DFT results

We ran HSE06 on trigonal MoW₂AlN₄ (space group P3m1) and found that its calculated band-gap energy is 0.00 eV.